First-principles data

- wurtzite zinc oxide, N_O–Cu_Zn center, charge +3, spin 1/2, about Cs symmetry, nucleus: N with 1 O at 1.25 Å and 1 Cu at 1.88 Å, part of the defect and with the most spin: r2SCAN on HSE06 geometries (remark: may be spin-contaminated; in a test radical the isotropic part was over 25% off the all-electron value) isotropic ¹⁴N hyperfine coupling a 44.6 MHz, axial ¹⁴N hyperfine coupling b (A∥ = a + 2b) -25.6 MHz
- wurtzite AlN in P63mc, Ga on Al's site next to Zn on Al's site, charge +1, spin 1, about Cs symmetry, nucleus: N with 3 Al at 1.87 to 1.91 Å and 1 Zn at 1.93 Å, 3.27 Å from the atom with the most spin, mean of 2 alike: DFT-HSE06 isotropic ¹⁴N hyperfine coupling a 2.22 MHz, axial ¹⁴N hyperfine coupling b (A∥ = a + 2b) 3.76 MHz, quadrupole coupling eQVzz/h of ¹⁴N 1.77 MHz, field-gradient asymmetry η 0.19, net spin on the atom (in its Voronoi cell) 0.174 electrons, net s spin on the atom (in its PAW sphere) 0.004 electrons
- wurtzite gallium nitride, Vac_Ga–Mn_Ga center, charge +1, spin 2, about C1 symmetry, nucleus: N with 3 Ga at 1.93 Å, 3.89 Å from the atom with the most spin: DD-PBE0 on HSE06 geometries (remark: a state with opposed spins is lower; the ground state is unsure) isotropic ¹⁴N hyperfine coupling a 8.39 MHz, axial ¹⁴N hyperfine coupling b (A∥ = a + 2b) 9.11 MHz, quadrupole coupling eQVzz/h of ¹⁴N 3.85 MHz, net spin on the atom (in its Voronoi cell) 0.797 electrons
- β-Si3N4 in P63/m, Ge on Si's site next to Ge on Si's site, charge -1, spin 1/2, about C1 symmetry, nucleus: N with 2 Si at 1.66 to 1.69 Å and 1 Ge at 1.93 Å, 1.93 Å from the atom with the most spin: PBEsol on HSE06 geometries (remark: this charge is never the stable one) isotropic ¹⁴N hyperfine coupling a 80.4 MHz, axial ¹⁴N hyperfine coupling b (A∥ = a + 2b) 6.70 MHz, quadrupole coupling eQVzz/h of ¹⁴N -1.78 MHz, net spin on the atom (in its Voronoi cell) 0.158 electrons
- zinc-blende boron nitride, C_N–Be_B center, charge -1, spin 1/2, about C3v symmetry, nucleus: N with 4 B at 1.55 to 1.59 Å, 2.45 Å from the atom with the most spin, mean of 3 alike: DD-PBE0 on HSE06 geometries isotropic ¹⁴N hyperfine coupling a 11.1 MHz, axial ¹⁴N hyperfine coupling b (A∥ = a + 2b) 2.79 MHz, quadrupole coupling eQVzz/h of ¹⁴N 0.08 MHz, net spin on the atom (in its Voronoi cell) 0.045 electrons